Computed values

Compound, Symmetry, Case, Functional, Result
Sc2ZnCoGa4, "Amm2, #38", -, DFT-LDA, electronic density of states near the Fermi level (within about 0.2 eV) 0.411 states/eV per atom
Cs2TcF6, "P-3m1, #164", -, GGA-PBEsol, electronic density of states near the Fermi level (within about 0.2 eV) 1.814 states/eV per atom
TiVS3Se, "Pm, #6", -, BEEF-vdW, electronic density of states near the Fermi level (within about 0.2 eV) 0.472 states/eV per atom; spin polarisation in the vicinity of the Fermi level 73.22 %; highest spin magnetic moment among all atomic sites 1.037 μ_B
InGa2TiP4, "P-42m, #111", in the unit cell of InGa2AlP4, GGA-PBEsol, electronic density of states near the Fermi level (within about 0.2 eV) 0.434 states/eV per atom; spin polarisation in the vicinity of the Fermi level 55.38 %; highest spin magnetic moment among all atomic sites 0.519 μ_B
MoPd4, "I4/m, #87", ε_biax = +2% in the (001) plane, vdW-DF3-opt2, electronic density of states near the Fermi level (within about 0.2 eV) 0.818 states/eV per atom
MnAu4Zn3, "I4/mmm, #139", -, WC, electronic density of states near the Fermi level (within about 0.2 eV) 0.265 states/eV per atom; spin polarisation in the vicinity of the Fermi level -0.93 %; highest spin magnetic moment among all atomic sites 3.820 μ_B
LaSb, P4/mmm, on the lattice of PuSb, r²SCAN, electronic density of states near the Fermi level (within about 0.2 eV) 0.849 states/eV per atom; mean magnitude of the group velocity on the Fermi surface 3.401 10⁵ m/s
NbTaGe, "I4/mmm, #139", -, r2SCAN-L, electronic density of states near the Fermi level (within about 0.2 eV) 0.545 states/eV per atom
BaAg2MnS4, "I222, #23", -, optB88-vdW, electronic density of states near the Fermi level (within about 0.2 eV) 0.371 states/eV per atom; spin polarisation in the vicinity of the Fermi level 87.33 %; highest spin magnetic moment among all atomic sites 2.942 μ_B
YCo2Ga2, "I4/mmm, #139", -, HSE, electronic density of states near the Fermi level (within about 0.2 eV) 0.373 states/eV per atom
Rb2AgF5, "P4/mmm, #123", -1% [100] uniaxial strain, v2-sregTM, electronic density of states near the Fermi level (within about 0.2 eV) 0.633 states/eV per atom
BaSr2FeO5, "Immm, #71", FM ordering, GGA-PBEsol, electronic density of states near the Fermi level (within about 0.2 eV) 0.419 states/eV per atom; spin polarisation in the vicinity of the Fermi level -88.71 %
HfV2N, Cmc21, on the lattice of HfTi2N, r²SCAN, electronic density of states near the Fermi level (within about 0.2 eV) 0.792 states/eV per atom
Ag5CoSn2, "R3m, #160", -, r²SCAN, electronic density of states near the Fermi level (within about 0.2 eV) 0.304 states/eV per atom; spin polarisation in the vicinity of the Fermi level -26.33 %; highest spin magnetic moment among all atomic sites 1.807 μ_B
TaNbWMo, "F-43m, #216", +2.25% [001] uniaxial strain, MS2, electronic density of states near the Fermi level (within about 0.2 eV) 0.621 states/eV per atom; mean magnitude of the group velocity on the Fermi surface 7.592 10⁵ m/s; energy relative to the unstrained structure 6.491 meV per atom; σ_uniaxial (tensile > 0) 5.832 GPa
Nb2Ag, P4/nmm, -, optPBE-vdW, electronic density of states near the Fermi level (within about 0.2 eV) 0.912 states/eV per atom